Calculated properties

Q: What does RPBE//r²SCAN+rVV10 give for the ligand transfer O* + MoF6 → O-MoF5* + F*, which hands F to a top Ga atom (originally bonded to 3 O) on bare (010) surface of β-Ga2O3 (in-plane supercell area: 1.37 nm2) (remark: not checked against measurements; the surface is metastable, as it has a lower form)?
A: The transition-state energy (relative to the separated reactants) is -0.33 eV and the reverse barrier is 0.39 eV.

Q: What does r²SCAN-D4//ωB97X-D3(BJ) give for the gas-phase dissociative electron attachment e⁻ + SiCl3(StBu) → SiCl2(StBu)⁻ + Cl (remark: not checked against measurements)?
A: The thermochemical threshold energy at 0 K is 2.12 eV.

Q: What does r²SCAN give for the Al/O/Al sandwich with fcc (111) leads and an O coverage of 14.5 atoms/nm² (listed from the bottom up, close-packed rows parallel, the two leads twinned) (remark: this method missed its lab check; an idealized interface; the parted faces rebuild)?
A: The work of separation (at the weakest cut) is 0.69 J/m².

Task: estimate the r²SCAN+rVV10 result for one Mo atom on suspended single-layer 1H-WSe2 with two vertically aligned Se vacancies, one per face (TS for passing through the sheet).
Answer: deformation energy of the sheet 4.20 eV

Task: estimate the r²SCAN ΔSCF on r²SCAN+rVV10 geometries result for an O atom (in C2F3O2; bonded to C, and to Hf of the surface; one of 2 alike) of reacted CF3COOH (split into C2F3O2 (on Hf) and H (on O)) on amorphous HfO2 surface at a coverage of 6.7 OH per nm² (adsorption density 0.84 nm⁻²) (remark: not checked against measurements; one small patch, and a learned potential made the glass; other products may be lower).
Answer: core-level O 1s binding-energy shift (relative to O bonded to C in gaseous CF3COOH) -2.61 eV, initial-state part of the O 1s shift (relative to O bonded to C in gaseous CF3COOH) -0.81 eV and final-state (screening) part of the O 1s shift (relative to O bonded to C in gaseous CF3COOH) -1.80 eV

Task: estimate the transition-state theory on optB88-vdW//r²SCAN+rVV10 result for the reaction [C4H9S]* + TiCl4 → Cl* + [C4H9S]TiCl3* at a full inhibitor layer of butanethiol (bound by BuSH → C4H9S* + ½ H2; 5.6 per nm²) on clean TiN(100) surface (10 Pa gas pressure, 1.78 nm² cell) (remark: not checked against measurements; a higher saddle may lie on the way; from a constrained structure, not a true saddle; in the adsorbed product the ligand only bridges to the surface; other bonds change too; the product can fall back, so it assumes a further step that takes 1 s; the reference layer relaxed to a lower form; the top may be a constrained point on the way into the layer; with estimated vibrations).
Answer: log10 of the net rate per site in s⁻¹, ignoring competing reactions (150 °C) -29.9, log10 of the net rate per site in s⁻¹, ignoring competing reactions (250 °C) -26.7 and log10 of the net rate per site in s⁻¹, ignoring competing reactions (350 °C) -24.5

Task: estimate the r²SCAN result for an O atom (bonded to 1 In, 1 Ga and 1 Zn; to 2 In and 1 Zn without the defect; 1.52 Å from the defect) at interstitial H (charge -1; as a hydroxyl; nearest metals Zn at 2.4 Å, Ga at 2.5 Å, Ga at 2.5 Å, In at 2.7 Å and Zn at 3.2 Å) in amorphous InGaZnO4 (remark: not checked against measurements; a learned potential made the glass; metals trap two of the electrons, and in HSE06 such forms are almost never as stable as charge +1; includes a lasting rearrangement of the glass; without the cell's charged background, about 0.2 eV higher per unit of positive charge; with the core hole its sign may differ).
Answer: initial-state O 1s binding-energy shift (relative to its element's mean in the defect-free film) 0.00 eV and initial-state O 1s binding-energy shift (relative to the same atom without the defect) 0.28 eV

Task: estimate the harmonic transition-state theory on rev-vdW-DF2 result for decomposition of adsorbed CHC to adsorbed CH and adsorbed atomic carbon on Si-terminated Mo3Si(110) (remark: this method missed its lab check on barriers).
Answer: log10 of the forward rate constant in s⁻¹ (200 °C) -3.1, log10 of the forward rate constant in s⁻¹ (300 °C) -0.2, log10 of the forward rate constant in s⁻¹ (400 °C) 1.9 and log10 of the backward rate constant in s⁻¹ (300 °C, per site at unit coverages) 6.7

Q: What does HSE give for Re on Zr's site in monoclinic ZrO2 (P21/c) (net spin 0 μB at charge +3 and 1 μB at charge +2) (remark: the host also self-traps holes; such energies were too low in their lab check)?
A: The vertical emission energy if radiative (hole capture at charge +2) is 0.58 eV and the vertical photoionization energy (hole release from charge +3) is 2.39 eV.

Q: What does HSE06 on r²SCAN geometries give for β-Ga2O3 (C2/m) with Se on 2.78% of the O sites (1.6×10²¹ cm⁻³) (periodic array of neutral dopants, site beside 3 Ga (1 of them tetrahedral), at the undoped r2SCAN lattice, no spin-orbit coupling) (remark: not checked against measurements)?
A: The theoretical mean energy of the Se p level in the gap (above the valence band edge) is 0.93 eV, the theoretical bottom of the Se p level in the gap (above the valence band edge) is 0.50 eV, the theoretical top of the Se p level in the gap (above the valence band edge) is 1.17 eV, the filling of the Se p level in the gap is 100 % and the share on Se of the Se p level in the gap is 38 %.

Task: estimate the transition-state theory on rev-vdW-DF2//r²SCAN+rVV10 result for tris(dimethylamino)silane adsorbed on a full inhibitor layer of aniline (bound by aniline → C6H6N* + ½ H2; 2.0 per nm²), less one molecule per cell, on clean (110) facet of W (1.48 nm² periodic slab model) (remark: not checked against measurements; with estimated vibrations).
Answer: Arrhenius activation energy of molecular desorption (250 °C) 1.37 eV, log10 of the rate constant of molecular desorption in s⁻¹ (150 °C) 4.8, log10 of the rate constant of molecular desorption in s⁻¹ (250 °C) 7.9 and log10 of the rate constant of molecular desorption in s⁻¹ (350 °C) 10.0

Q: What does rev-vdW-DF2//r²SCAN+rVV10 give for acetylacetone (enol) adsorbed on α-cristobalite SiO2(101) with 4.9 Si-CH3 per nm² (coverage 0.61 per nm², reacted: C6H11O2 (with CH3 from the surface, on Si), 1 O-H bond opened and 1 O-H bond formed) (remark: not checked against measurements; other products may be lower)?
A: The reactive adsorption energy from the gas (negative if exothermic) is -0.61 eV.

Q: What does CCSD(T)//PBE0-D3(BJ) give for the gas-phase reaction [Zn(SMe)2]2 → 2 Zn(SMe)2 (remark: not checked against measurements)?
A: The dissociation enthalpy at 298 K is 137.7 kJ/mol.

Task: estimate the r²SCAN+rVV10 result for the reaction NH2* + H* → NH3(g) (recombinative desorption) at two neighbouring top atoms (B-NH2 and Ga-H) on otherwise H-terminated GaN(0001) (3/4 ML H, 1.05 nm² supercell) (remark: not checked against measurements; the reference surface relaxed to a lower form).
Answer: reaction energy (to the separated products) 2.27 eV, reaction energy (to the adsorbed products, before desorption) 0.92 eV and desorption energy of the gaseous product 1.35 eV

Q: What does PBEsol on HSE06 geometries give for a Sc interstitial defect in Si (charge 0, spin 3/2, about Td symmetry, nucleus: Si with 4 Si at 2.34 to 2.35 Å, 4.54 Å from the atom with the most spin, mean of 12 alike) (remark: the ground state is unsure; sensitive to the k-mesh; the isotropic part lacks core polarization)?
A: The isotropic ²⁹Si hyperfine coupling a is -9.22 MHz and the axial ²⁹Si hyperfine coupling b (A∥ = a + 2b) is -0.06 MHz.

Q: What does RPBE give for the migration of a lattice Pd atom into a neighboring V_Pd site in Pd2Si (P-62m, #189) (Pd(3f) → Pd(3g), d = 2.85 Å, Δr = (0.26, 0.39, 0.5) in fractional coordinates) (remark: not checked against measurements; the crystal distorts easily, so it may depend on the cell; may depend on the cell's size; another atom leaves its site on the way)?
A: The energy barrier is 0.78 eV and the energy barrier of the reverse jump is 0.76 eV.

Task: estimate the ωB97M(2)//PBE0-D3(BJ) result for the gas-phase reaction Mo(NtBu)2(StBu)2 + SiH4 → Mo(NtBu)2H(StBu) + SiH3(StBu) (remark: not checked against measurements).
Answer: activation enthalpy at 298 K (one step, from separated reactants) 92.7 kJ/mol

Task: estimate the RPBE ΔSCF on r²SCAN+rVV10 geometries result for a surface Co atom (bonded to 7 Si, and to O of the adsorbate; 0.5 Å below the adsorbate-free surface's top heavy atom) beside intact adsorbed OH on clean CoSi2(111) surface with Si–Co–Si trilayer termination (adsorption density 0.91 nm⁻²) (remark: its lab check passed, but had no case like this; its calibration, in a metal, may not carry over).
Answer: core-level Co 2p3/2 binding energy (from the Fermi level, calibrated to one measured line) 778.25 eV

Q: What does HSE06+D3(BJ)//r²SCAN+rVV10 give for a single Mo adatom on β-Si3N4(10-10) with 4.5 NH2 and 4.5 NH per nm² (unreacted with the surface) (remark: the same calculation in r2SCAN+rVV10 missed its lab check; may include a change of the surface itself; rests on an intact structure that is metastable against reacting with the surface)?
A: The binding energy against the free atom (positive if bound) is 0.90 eV.

Task: estimate the r²SCAN result for a Si dangling bond (three O back bonds) near the interface of SiO2 with the polar faces of 4H-SiC (4.6 Å into the amorphous SiO2 from interface 1, the Si face, (0001), of 4H-SiC against SiO2, total charge 0, reaction: Si-H + HCl → Si-Cl + H2) (remark: one path at one site in one model; the products have a lower arrangement; not checked against measurements).
Answer: energy of the final state relative to the neutral passivated site alone and HCl in the gas -0.53 eV

Task: estimate the r²SCAN+rVV10 result for the reaction HCl(g) → HCl(surface, split or whole) on AlN(10-10), with one NH2 on each top Al and one H on each top N, after adsorbing 4.3 HCl per nm² (in-plane supercell area: 0.93 nm2) (remark: not checked against measurements).
Answer: mean reaction energy (from zero up to this coverage) -1.56 eV and mean reaction energy (from 2.2 per nm² up to this coverage) -1.44 eV

Q: What does LDA give for ZrO2:Ba (Pca2₁, 3.12% cation-site substitution, 1.56% of O sites vacant for charge balance) (ε_biax = +2%, (111) film, one Zr31BaO63 SQS, monodomain, axes: 1 long, 3 along P (P = 0 in fluorite)) (remark: not checked against measurements)?
A: The elastic constant C44 is 77 GPa, the elastic constant C55 is 70 GPa and the elastic constant C66 is 100 GPa.

Q: What does optB86b-vdW on r²SCAN geometries give for Mo hopping between interstitial positions in W2C (P-31m, #162) (remark: not checked against measurements)?
A: The migration barrier (within the (001) plane) is 0.89 eV, the migration barrier (in all three dimensions) is 1.17 eV and the solution energy at the highest saddle (against bulk Mo) is 6.51 eV.

Task: estimate the rev-vdW-DF2//PBE0-D3(BJ) result for the gas-phase reaction Al(CH3CH(CH2)CH3)Cl2 → AlHCl2 + CH3C(CH2)CH3 (remark: the same calculation in ωB97M-V missed its lab check).
Answer: reaction enthalpy at 298 K 102.4 kJ/mol